When CaZn₂ in Imma (partner: Al(111), face: (1 0 0)) is calculated with a learned potential, on a structure that it relaxed and DFT didn't, the MLIP work of adhesion Wad with Al(111) (MLIP-relaxed structure, no DFT relaxation) is 1.88 J/m², the wetting ratio with Al(111) from a machine-learned potential (structure relaxed with that potential, not with DFT) is 0.88 and the interfacial energy γ_int against Al(111) computed and optimized with a machine learning interatomic potential without DFT optimization is 0.23 J/m².